Crystal, Case, Method, Remark, "Lower estimate of log10 of the relative uptake rate, W(110) vs. SiO2, at T = 250 °C", "Lower estimate of log10 of the relative uptake rate, W(110) vs. SiO2, at T = 350 °C", "Upper bound for the uptake rate on W(110) relative to that on SiO2, as log10, at 250 °C", "Upper bound for the uptake rate on W(110) relative to that on SiO2, as log10, at 350 °C"
bare W(110) versus amorphous SiO2 with 4.1 OH per nm², "initial uptake of tricarbonyl(trimethylenemethane)ruthenium after the inhibitor acetylacetone (enol) (100 Pa; a full layer wherever it stays), precursor at 10 Pa", transition-state theory on r2SCAN+rVV10 (no better than guessing on published processes), "this method missed its lab check on sticking probabilities; first steps on ideal surfaces, not a film's selectivity; one patch of a glass that a learned potential made; the limits are for a further step that takes 1 s or no time; the reference surface relaxed to a lower form; the slab has a lower form; this approach missed its lab check on selectivity; uptake on W(110) is rough", -19.8, -17.3, -18.3, -14.0